DFT results

* (001) Nb₂Ir₂InSb surface (space group #122), half a plane of Ir termination above Nb₂InSb, from the bulk band edges: HSE06 CBM depth below vacuum 3.70 eV
* (101) weberite-type Ag₂ZnFeF₇ surface, 2 F termination above 2 F and AgZn₂Fe, from the bulk band edges: HSE06 CBM depth below vacuum 4.74 eV
* BiCd₂O₂(AsO₄) (space group #36), (130) surface, CdO termination above O, from the bulk band edges: r²SCAN CBM depth below vacuum 3.47 eV
* (211) CdAs₂ surface (space group #98), half a plane of Cd termination above As, from the bulk band edges: r2SCAN+rVV10 CBM depth below vacuum 4.25 eV
* (101) SrCuSF surface (space group #129), Sr termination above CuF, from the bulk band edges: r²SCAN CBM depth below vacuum 0.38 eV
* Ru2CrGe (space group Fm-3m), (100) surface, ending in 2 Ru over CrGe, from the bulk band edges: HSE06 CBM depth below vacuum 2.97 eV
* (001) Ba₂CuF₆ surface (space group #64), half a plane of F termination above F, from the bulk band edges: r²SCAN CBM depth below vacuum 4.48 eV
* (011) CuGaTeSe surface (space group #24), Cu termination above Te, from the bulk band edges: HSE06 CBM depth below vacuum 4.04 eV
* (213̄4) alpha-NaFeO2-type SrHfN₂ surface, SrHfN₂ termination above SrHfN₂, from the bulk band edges: HSE06 CBM depth below vacuum 2.09 eV
* (110) Mg₂HgCdS₄ surface (space group #121), Mg₂S₂ termination above HgCdS₂, from the bulk band edges: HSE06 CBM depth below vacuum 3.99 eV
* (103) Ca₃Mn₂O₆ surface (space group #139), Ca termination above 2 O, from the bulk band edges: r2SCAN+U CBM depth below vacuum 2.14 eV
* (001) AlPS₄ surface (space group #16), 2 S termination above AlP and 2 S, from the bulk band edges: HSE06 CBM depth below vacuum 3.14 eV
* (100) AgVP₂S₆ surface (space group #13), S termination above 2 S, from the bulk band edges: HSE06 CBM depth below vacuum 5.03 eV
* (110) GaAlN₂ surface (space group #26), GaAlN₂ termination above GaAlN₂, from the bulk band edges: r²SCAN CBM depth below vacuum 2.58 eV
* wurtzite-stannite Cu2HgGeS4 (space group Pmn21), (110) surface, ending in HgS over CuS, from the bulk band edges: HSE06 CBM depth below vacuum 4.32 eV
* (102) CuBe₂GaS₄ surface (space group #121), 2 S termination above CuBe₂GaS₂, from the bulk band edges: r²SCAN CBM depth below vacuum 3.18 eV
* (101) Ga₂GeSe surface (space group #122), half a plane of Ga termination above Ge, from the bulk band edges: r²SCAN CBM depth below vacuum 4.04 eV
* MgNi2O4 (space group I41/a), (110) surface, ending in Mg over O, from the bulk band edges: HSE06 CBM depth below vacuum 3.46 eV
* Ba2SmNbO6 (space group Fm-3m), (110) surface, ending in 2 O over Ba2SmNbO2, from the bulk band edges: HSE06 (remark: 4f levels left out) CBM depth below vacuum 2.03 eV
* (001) orthorhombic BaNb₂O₆ surface (space group #20), half a plane of O termination above O, from the bulk band edges: HSE06 CBM depth below vacuum 3.81 eV
* (101̄) 2-MnP₄ surface, P termination above P and Mn, from the bulk band edges: HSE06 CBM depth below vacuum 4.53 eV
* (101) Ag₂InGaTe₄ surface (space group #82), Te termination above Ga, Te and In, from the bulk band edges: HSE06 CBM depth below vacuum 4.36 eV
* (201̄) Ag₂PbO₂ surface (space group #15), half a plane of PbO₂ termination above 2 Ag, from the bulk band edges: HSE06 CBM depth below vacuum 3.67 eV
* (100) InF₂ surface (space group #15), half a plane of In termination above F, from the bulk band edges: HSE06 CBM depth below vacuum 3.28 eV